Calculated properties

At the PBEsol on HSE06 geometries level, the complex formed by an As-on-Si substitution and a S-on-O substitution in α-quartz SiO<sub>2</sub> [P3<sub>2</sub>21, #154] (q = 0, S = 1/2, approximately C1 symmetry) shows a net spin on all the As atoms of 0.27 electrons, a net spin on all the O atoms of 0.30 electrons, a net spin on all the S atoms of 0.41 electrons and a net spin on all the Si atoms of 0.02 electrons.